Simulation summary

When RhInNa2Se4 (space group P2/m) is calculated with r2SCAN meta-GGA, the mean electron effective mass is 0.33 m_e. When chlorine on the fluorine site (site 3 of 3) in VCaF5 (space group C2/c) (1-in-20 replacement) is calculated with DFT (PBEsol) (remark: doubtful), the theoretical widest gap near the Fermi level is 2.473 eV. When P substituting for O in alpha-PbO2-type GeO2 (space group Pbcn) (1 in 16) is calculated with PBEsol+D3(BJ) (remark: doubtful: it includes the strain energy of another functional's geometry), the substitution energy is 6.1 eV. We ran DFT (PBEsol) on neutral carbon in an interstitial position in GaAgSc2 (space group Fm-3m) (periodic cell with 32 atoms) and found that its density of states within about 0.4 eV of the Fermi level is 0.753 states/eV per atom. We ran BLYP on silver on the iridium site (site 1 of 4) in Ir9Ti2Sc (space group P4/mmm) (Ag doping level: 5.56%) and found that its density of states within about 0.4 eV of the Fermi level is 0.823 states/eV per atom. We ran PBEsol+SOC on Al8Cr4Yb (space group I4/mmm) and found that its density of states within about 0.4 eV of the Fermi level is 0.781 states/eV per atom. We ran SevenNet-0 (machine-learned potential) on ZnLiRbO2 (space group C2/m) (remark: without LO-TO splitting) and found that its highest zone-center phonon frequency is 548 cm-1. When NbMo (space group Fd-3m) is calculated with PET-OMat-S (machine-learned potential), the longitudinal speed of sound in a polycrystal is 5.615 km/s, the transverse speed of sound in a polycrystal is 2.561 km/s and the elastic Debye temperature is 334.9 K. In experiments on Nb0.5Mo0.5 (alloy, bcc, Im-3m), the Debye temperature is 380 K (calorimetric). When SnInNi (space group F-43m) is calculated with TM, the volume is 19 Å³/atom. When a sheet of ZrSeTe (space group C2/m) (2 layers thick) is calculated with TM, the work function is 5.0 eV. We ran r2SCAN meta-GGA on SiBi3S6 (space group Cmc21) and found that its density of states within about 0.4 eV of the Fermi level is 0.344 states/eV per atom. When neutral argon in an interstitial position in FeRbO6I (space group P312) (periodic cell with 27 atoms) is calculated with DFT (PBEsol), the net spin moment of the cell is 6 μB and the largest spin moment on one atom is 1.624 μB.